DFT results

r2SCAN predicts that Fe4PtNi in Cmmm, no. 65 has a longitudinal speed of sound in a polycrystal of 4.573 km/s, a transverse speed of sound in a polycrystal of 1.600 km/s and an elastic Debye temperature of 233.7 K. r2SCAN gives Mg3Hf5Zr in Cm, no. 8 a longitudinal speed of sound in a polycrystal of 4.192 km/s, a transverse speed of sound in a polycrystal of 2.493 km/s and an elastic Debye temperature of 290.2 K. r2SCAN gives Y2Co2RhSn in C2/m, no. 12 (remark: doubtful: it relaxed to a cell whose proportions differ from the given one's by over 8%) a longitudinal speed of sound in a polycrystal of 4.603 km/s, a transverse speed of sound in a polycrystal of 2.398 km/s and an elastic Debye temperature of 302.4 K. SevenNet-0 (machine-learned potential) gives MgRuRhSi in F-43m, no. 216 a longitudinal speed of sound in a polycrystal of 6.038 km/s, a transverse speed of sound in a polycrystal of 2.689 km/s and an elastic Debye temperature of 379.4 K. PBEsol predicts that La4O4BrClI2 in I4mm, no. 107 (remark: doubtful: it relaxed to a cell whose proportions differ from the given one's by over 8%) has a longitudinal speed of sound in a polycrystal of 3.371 km/s, a transverse speed of sound in a polycrystal of 2.043 km/s and an elastic Debye temperature of 237.4 K. PBEsol gives Zn5Se2S2Te in Imm2, no. 44 a longitudinal speed of sound in a polycrystal of 4.552 km/s, a transverse speed of sound in a polycrystal of 2.414 km/s and an elastic Debye temperature of 286.6 K. PET-OMat-S (machine-learned potential) gives Mo3In in Pm-3n, no. 223 a longitudinal speed of sound in a polycrystal of 5.542 km/s, a transverse speed of sound in a polycrystal of 2.826 km/s and an elastic Debye temperature of 369.2 K. MACE-MPA-0 (machine-learned potential) gives NbVMo2 in Fm-3m, no. 225 a longitudinal speed of sound in a polycrystal of 6.195 km/s, a transverse speed of sound in a polycrystal of 2.745 km/s and an elastic Debye temperature of 367.2 K. EAM (force field) gives Ta3W5 in Im-3m a longitudinal speed of sound in a polycrystal of 4.754 km/s, a transverse speed of sound in a polycrystal of 2.516 km/s and an elastic Debye temperature of 328.8 K. BEEF-vdW predicts that LiYPdPb in F-43m has a longitudinal speed of sound in a polycrystal of 3.606 km/s, a transverse speed of sound in a polycrystal of 1.904 km/s and an elastic Debye temperature of 232.0 K. PBEsol gives InAl4P5 in Imm2 a longitudinal speed of sound in a polycrystal of 6.887 km/s, a transverse speed of sound in a polycrystal of 3.809 km/s and an elastic Debye temperature of 455.6 K. PBEsol gives IrCu2Al3 in Cmmm, no. 65 a longitudinal speed of sound in a polycrystal of 5.505 km/s, a transverse speed of sound in a polycrystal of 2.802 km/s and an elastic Debye temperature of 397.1 K.